Calculated properties

| Crystal | Symmetry | System | Theory | Calculated band gap [eV] |
|---|---|---|---|---|
| Cs4SeS4 | P-43m | +3% biaxial strain in the (111) plane | HSE06@PBE | 1.98 |